Computed values

YLuO3 (space group P-3m1, No. 164), ε_biax = +0.5% in the (0001) plane; PBEsol; strain along the (0001) plane normal -0.559 %